NaAu2 (Fd-3m), (111) surface
functional: r2SCAN
surface formation energy: 0.76 J m⁻²

CsBa2AgHg2Te2Se2F2 (Cm), (021) surface
functional: r2SCAN
surface formation energy: 0.31 J m⁻²

Be2C5Ti4(01-13) surface (P-3m1, no. 164)
functional: r2SCAN
surface formation energy: 1.78 J m⁻²

Be2CaCdF8(105) surface (I-4, no. 82)
functional: r2SCAN
surface formation energy: 0.69 J m⁻²

Au2Cs2Pd(010) surface (Cmce, no. 64)
functional: r2SCAN+rVV10
surface formation energy: 0.29 J m⁻²

Ge4Mo3Ni(01-12) surface (R3, no. 146), NSP calculation
functional: PBEsol
surface formation energy: 1.82 J m⁻²

CoGeSb(021) surface (P21/c, no. 14)
functional: r2SCAN
surface formation energy: 0.90 J m⁻²

HgIn2S4 (Fd-3m), (110) surface
functional: r2SCAN+rVV10
remark: may be polar
surface formation energy: 0.63 J m⁻²